Calculations on Cr on Ti's site in anatase TiO2 in I41/amd (charge +2, spin 1, about Cs symmetry, nucleus: O with 1 Cr at 1.62 Å and 2 Ti at 2.18 to 2.30 Å, 1.62 Å from the atom with the most spin) with r2SCAN on HSE06 geometries (remark: a lower, rearranged state exists; the ground state is unsure; in a test radical the isotropic part was over 25% off the all-electron value) yield a ¹⁷O hyperfine coupling (A_xx + A_yy + A_zz)/3 of 8.43 MHz and an anisotropic ¹⁷O hyperfine coupling constant b (A∥ = a + 2b) of 3.52 MHz.
With HSE06, we obtain for the Sc–C complex (Sc_{Hf}–C_{O}) in monoclinic hafnia in P2₁/c (charge +1, spin 1, on the O site with 3 Hf at a mean 2.08 Å, about C1 symmetry, nucleus: O with 4 Hf at 2.11 to 2.26 Å, 2.56 Å from the atom with the most spin) (remark: the ground state is unsure) a ¹⁷O hyperfine coupling (A_xx + A_yy + A_zz)/3 of -7.61 MHz, an anisotropic ¹⁷O hyperfine coupling constant b (A∥ = a + 2b) of -2.18 MHz, a net spin within the atom's Voronoi cell of 0.031 electrons, an atomic s spin population ρ_s (PAW sphere) of 0.002 electrons and a PAW-sphere p spin population of the atom of 0.017 electrons.
With PBEsol on HSE06 geometries, we obtain for the H–F complex (Hᵢ–F_{O}) in theta-aluminum oxide (charge -1, spin 1/2, on the O site with 3 Al at a mean 1.83 Å, about C1 symmetry, nucleus: O with 3 Al at 1.78 to 1.85 Å, 3.37 Å from the atom with the most spin) (remark: this charge is never the stable one) a ¹⁷O hyperfine coupling (A_xx + A_yy + A_zz)/3 of -80.5 MHz, an anisotropic ¹⁷O hyperfine coupling constant b (A∥ = a + 2b) of -4.25 MHz, a nuclear quadrupole coupling constant of ¹⁷O of 2.96 MHz and a net spin within the atom's Voronoi cell of 0.050 electrons.
Calculations on Sn on Zr's site in monoclinic ZrO2 in P21/c (charge -1, spin 1/2, about C1 symmetry, nucleus: O with 3 Zr at 2.13 to 2.23 Å and 1 Sn at 2.34 Å, 2.34 Å from the atom with the most spin) with DD-PBE0 on HSE06 geometries (remark: this charge is never the stable one) yield a ¹⁷O hyperfine coupling (A_xx + A_yy + A_zz)/3 of -48.7 MHz, an anisotropic ¹⁷O hyperfine coupling constant b (A∥ = a + 2b) of -7.11 MHz, a nuclear quadrupole coupling constant of ¹⁷O of -1.06 MHz and a net spin within the atom's Voronoi cell of 0.061 electrons.
Calculations on the Na–B complex (Na_{Mg}–B_{Mg}) in MgO (magnesia) (charge -1, spin 1/2, about Cs symmetry, nucleus: O with 5 Mg at 1.95 to 2.05 Å, 2.75 Å from the atom with the most spin, mean of 2 alike) with r2SCAN on HSE06 geometries (remark: in a test radical the isotropic part was over 25% off the all-electron value) yield a ¹⁷O hyperfine coupling (A_xx + A_yy + A_zz)/3 of -47.4 MHz and an anisotropic ¹⁷O hyperfine coupling constant b (A∥ = a + 2b) of -4.86 MHz.
With HSE06, we obtain for Si on Hf's site next to a vacancy of Hf in HfSiO4 in I41/amd (charge 0, spin 1, about C1 symmetry, nucleus: O with 1 Si at 1.70 Å and 1 Hf at 2.38 Å, 3.08 Å from the atom with the most spin) a ¹⁷O hyperfine coupling (A_xx + A_yy + A_zz)/3 of -20.4 MHz, an anisotropic ¹⁷O hyperfine coupling constant b (A∥ = a + 2b) of -65.3 MHz, a nuclear quadrupole coupling constant of ¹⁷O of -14.9 MHz, an asymmetry of the EFG tensor of 0.35, a net spin within the atom's Voronoi cell of 0.886 electrons and an atomic s spin population ρ_s (PAW sphere) of 0.012 electrons.
Calculations on In on Sn's site next to In on Sn's site in rutile SnO2 in P42/mnm (charge +1, spin 3/2, about C1 symmetry, nucleus: O with 2 Sn at 2.16 to 2.17 Å and 1 In at 2.29 Å, 2.93 Å from the atom with the most spin) with DD-PBE0 on HSE06 geometries (remark: a lower, rearranged state exists; a state with opposed spins is lower; the ground state is unsure) yield a ¹⁷O hyperfine coupling (A_xx + A_yy + A_zz)/3 of -16.9 MHz, an anisotropic ¹⁷O hyperfine coupling constant b (A∥ = a + 2b) of -43.9 MHz, a nuclear quadrupole coupling constant of ¹⁷O of -13.6 MHz and a net spin within the atom's Voronoi cell of 0.900 electrons.
Calculations on the O–Ti complex (Oᵢ–Ti_{In}) in bixbyite indium(III) oxide (charge +2, spin 1/2, on the In site with 6 O at a mean 2.19 Å, about C1 symmetry, nucleus: O with 1 Ti at 1.92 Å and 3 In at 2.23 to 2.36 Å, 2.46 Å from the atom with the most spin) with DD-PBE0 on HSE06 geometries yield a ¹⁷O hyperfine coupling (A_xx + A_yy + A_zz)/3 of 0.07 MHz, an anisotropic ¹⁷O hyperfine coupling constant b (A∥ = a + 2b) of -5.55 MHz, a nuclear quadrupole coupling constant of ¹⁷O of 1.98 MHz and a net spin within the atom's Voronoi cell of 0.031 electrons.
Calculations on the Al–Al complex (Al_{Ge}–Al_{Ge}) in rutile germania in P4₂/mnm (charge -1, spin 1/2, about Cs symmetry, nucleus: O with 1 Ge at 1.97 Å and 2 Al at 1.97 to 2.01 Å, with the most spin) with DD-PBE0 on HSE06 geometries yield a ¹⁷O hyperfine coupling (A_xx + A_yy + A_zz)/3 of -53.3 MHz, an anisotropic ¹⁷O hyperfine coupling constant b (A∥ = a + 2b) of -125 MHz, a nuclear quadrupole coupling constant of ¹⁷O of -12.2 MHz and a net spin within the atom's Voronoi cell of 0.818 electrons.
With PBEsol on HSE06 geometries, we obtain for N on O's site next to Si on Y's site in cubic Y2O3 in Ia-3 (charge +3, spin 1/2, on the Y site with 6 O at a mean 2.28 Å, about C1 symmetry, nucleus: O with 4 Y at 2.22 to 2.35 Å, 3.12 Å from the atom with the most spin) a ¹⁷O hyperfine coupling (A_xx + A_yy + A_zz)/3 of -1.48 MHz, an anisotropic ¹⁷O hyperfine coupling constant b (A∥ = a + 2b) of -1.71 MHz, a nuclear quadrupole coupling constant of ¹⁷O of 0.56 MHz and a net spin within the atom's Voronoi cell of 0.009 electrons.
Calculations on an Ir atom occupying a Ti lattice site in tetragonal STO in I4/mcm (charge +2, spin 3/2, about C1 symmetry, nucleus: O with 1 Ir at 1.89 Å, 1 Ti at 2.12 Å and 2 Sr at 2.67 to 2.77 Å, 1.89 Å from the atom with the most spin, mean of 2 alike) with r2SCAN on HSE06 geometries (remark: some of the distortion may be the host's own; in a test radical the isotropic part was over 25% off the all-electron value) yield a ¹⁷O hyperfine coupling (A_xx + A_yy + A_zz)/3 of -8.58 MHz and an anisotropic ¹⁷O hyperfine coupling constant b (A∥ = a + 2b) of 6.00 MHz.
Calculations on Os on Si's site in α-quartz SiO2 in P3221 (charge +2, spin 1, about C2 symmetry, nucleus: O with 2 Si at 1.58 to 1.62 Å, 3.95 Å from the atom with the most spin, mean of 2 alike) with PBEsol on HSE06 geometries (remark: the ground state is unsure) yield a ¹⁷O hyperfine coupling (A_xx + A_yy + A_zz)/3 of -0.28 MHz, an anisotropic ¹⁷O hyperfine coupling constant b (A∥ = a + 2b) of -0.75 MHz, a nuclear quadrupole coupling constant of ¹⁷O of -5.18 MHz and a net spin within the atom's Voronoi cell of 0.008 electrons.